DFT results

At the WC level, HgZn$_{4}$Te$_{5}$ [R3m, no. 160] (uniaxial strain ε = +1% along [0001]) shows an average electron effective mass of 0.05 mₑ.

At the TASK level, ruthenocene (C$_{10}$H$_{10}$Ru) (strained +3% in shear between [100] and [001]) shows an average electron effective mass of 2.07 mₑ.

According to DFT-r2SCAN, NaIn$_{2}$Cl$_{3}$ [Immm, no. 71] has an average electron effective mass of 0.43 mₑ.

At the DFT-PBEsol level, cesium lead bromide [P4/mbm, no. 127] ((001)-plane biaxial strain: -1.2%) shows an average electron effective mass of 0.22 mₑ.